Computed values

Compound; Symmetry; Case; Method; Remark; Result
Pb2HgTe3; Immm, No. 71; -; PBE; -; formation energy per atom -0.3 eV per atom
Si9Ge3N16; P1, No. 1; -1% biaxial strain in the (100) plane; PET-OMat-S (machine-learned potential); -; "energy relative to the unstrained structure 3.041 meV per atom; average in-plane normal stress (+ tensile, − compressive) -4.392 GPa"
SnSe; -; two-dimensional crystal, -1% biaxial strain in its plane; PW91; -; VBM depth below vacuum 4.3 eV
SnSi4C5; I-4m2; +3.38% shear strain between [110] and [001]; PBE; -; "mean NN distance 1.922 angstrom; shortest bond length from Sn to its first coordination sphere 2.124 angstrom; largest Sn–ligand distance in the first coordination shell 2.149 angstrom"
Si2CGe; R3m, No. 160; -; WC; -; atomic volume 15 Å^3/atom
MnAsTe3; C2/m; on the lattice of MnPTe3; r²SCAN+rVV10; -; net magnetic moment μ 0.0 Bohr magnetons per atom
ZnTiO3; Pna21; +1.5% biaxial strain in the (001) plane; rigid-ion Morse (force field); doubtful; "energy relative to the unstrained structure 3.865 meV per atom; average in-plane normal stress (+ tensile, − compressive) 3.873 GPa"
ScMn2AlAs; I4mm, No. 107; spins ferromagnetic; r2SCAN; -; "mean density of states in a window of roughly ±0.4 eV centred on EF 0.573 states/eV per atom; spin polarization near EF -23.03 %; maximum site-projected spin moment 2.645 μ_B"